Computed values

| Crystal | Space group | Theory | Calculated Eg (direct) [eV] |
|---|---|---|---|
| BaSeS₃ | P2₁/m, monoclinic | r²SCAN+rVV10 | 1.30 |